Simulation summary

## F₆KNaV in F4̄3m, No. 216
PBE+U results
net magnetic moment μ: 0.11 Bohr magnetons per atom

## AsGa₃NP in P3m1, No. 156, +3.6% biaxial strain in the (11-20) plane
revTPSS results
calculated band gap: 0.00 eV